DFT results

Crystal; System; Method; Remark; Transition level (0/2-) below Ec [eV]; Transition level (0/2-) above Ev [eV]
interstitial O in amorphous InGaZnO4; at a site where it rests at charge 0 as a peroxide ion, with O bonded to Ga at 2.05 Å, and O bonded to In at 2.15 Å, In at 2.21 Å, In at 2.65 Å; HISS; "a learned potential made the glass; not checked against measurements, and a related check on crystals missed; one site in one model"; 1.22; 2.21